First-principles data

Ti7NbC4 (titanium niobium carbide) (R3m) (+2.4% equibiaxial strain in (10-10)) was studied in DFT-PBE, where its density of states within about 0.4 eV of the Fermi level equals 0.580 states/eV per atom, its energy relative to the unstrained cell equals 11.34 meV/atom and its mean in-plane stress, positive in tension equals 5.941 GPa.
V2RhCoGe2 (vanadium rhodium cobalt germanide) (Pmn21) was studied in DFT (LDA), where its density of states within about 0.4 eV of the Fermi level equals 0.952 states/eV per atom.
ordered Ta0.5Nb0.5N (P3m1) (external pressure of 10 GPa) was studied in DFT-PBEsol, where its density of states within about 0.4 eV of the Fermi level equals 0.296 states/eV per atom.
Nb5N6 (P63/mcm) was studied in optB88-vdW, where its density of states within about 0.4 eV of the Fermi level equals 0.293 states/eV per atom.
Cd5HgTe6 (cadmium mercury telluride) (C2/m) was studied in LAK (remark: doubtful), where its density of states within about 0.4 eV of the Fermi level equals 0.120 states/eV per atom.
Within WC, intermetallic Ru4Ir3 (P3m1) (external pressure of 6 GPa) is found to have a density of states within about 0.4 eV of the Fermi level of 0.852 states/eV per atom.
Within rev-vdW-DF2, ordered Ga1.5Al1.5N2P (Cm) (remark: doubtful) is found to have a density of states within about 0.4 eV of the Fermi level of 0.033 states/eV per atom.
W2Nb2S3Se5 (Pm) was studied in PBE+D3(BJ) (remark: doubtful), where its density of states within about 0.4 eV of the Fermi level equals 0.474 states/eV per atom.
Within DFT-PBE, cubic PdSe2 (-1% equibiaxial strain in (111)) is found to have a density of states within about 0.4 eV of the Fermi level of 0.560 states/eV per atom, an energy relative to the unstrained cell of 1.364 meV/atom and a mean in-plane stress, positive in tension of -1.071 GPa.
Within LAK, ordered Cs0.5Rb0.5W2S6 (F-43m) is found to have a density of states within about 0.4 eV of the Fermi level of 0.449 states/eV per atom.
Within vdW-DF-cx, Hf5TiN6 (hafnium titanium nitride) (P2/m) is found to have a density of states within about 0.4 eV of the Fermi level of 0.316 states/eV per atom.
Within DFT (r2SCAN), intermetallic Fe7Co4Ni3 (P4/mmm) is found to have a density of states within about 0.4 eV of the Fermi level of 0.786 states/eV per atom, a spin polarisation near the Fermi level of -66.60 % and a largest spin moment on one atom of 3.049 μB.
ordered TaWS2.5Se1.5 (Cm) was studied in RPBE, where its density of states within about 0.4 eV of the Fermi level equals 0.405 states/eV per atom.
Within DFT-PBEsol, Ir3Ge7-type Mo3Sb7 (uniaxial strain ∥ [111]: +0.5%) is found to have a density of states within about 0.4 eV of the Fermi level of 0.839 states/eV per atom, an energy relative to the unstrained cell of 0.279 meV/atom and a uniaxial stress, positive in tension of 0.865 GPa.
Within DFT-PBE, rock-salt InN is found to have a density of states within about 0.4 eV of the Fermi level of 0.028 states/eV per atom.
Within rev-vdW-DF2, ordered Si3.5Ge1.5C2 (R3m) (external pressure of 1 GPa) is found to have a density of states within about 0.4 eV of the Fermi level of 0.248 states/eV per atom.